Within r2SCANh, SnZrO3 (P4mm) (remark: doubtful: it includes the strain energy of another functional's geometry) is found to have an energy relative to the Pm-3m phase of -134.0 meV atom⁻¹.

S1 Se1 W1 (R3m, No. 160) was studied in revTPSS (remark: doubtful: it includes the strain energy of another functional's geometry), where its formation enthalpy equals -0.69 eV atom⁻¹.